tetragonal Sr2HfS4 in I4/mmm
functional: PBE0
calculated E_gap: 2.08 eV

Sc3Te2Se in P-3m1
functional: sX-LDA
calculated E_gap: 0.00 eV

MnO in P63mc, on the lattice of CdO
functional: HISS
calculated E_gap: 1.53 eV
lab value: unstrained MnO (manganosite, Fm-3m): band gap = 3.6 eV

cubic CaPbF6 in Fm-3m, under 2 GPa pressure
functional: hybrid DFT (HSE06)
remark: doubtful: the k-points may have missed a band edge, or a crossing of bands
calculated E_gap: 6.17 eV

rhombohedral Li4ZnN2 in R-3m
functional: B1WC
calculated E_gap: 2.12 eV

rhombohedral ZnScS2 in R-3m
functional: HISS
calculated E_gap: 0.00 eV

rhombohedral Sn9Si in R3m, (0001) in-plane biaxial strain of +3%
functional: hybrid DFT (HSE06)
calculated E_gap: 0.00 eV

GeTe2 in Fdd2, -3% biaxial strain in the (001) plane
functional: DFT (PBEsol)
calculated E_gap: 0.26 eV
lab value: GeTe2 (phase not stated): optical gap = 0.84 eV (film, annealed at 80 °C, partly crystallised, Tauc plot)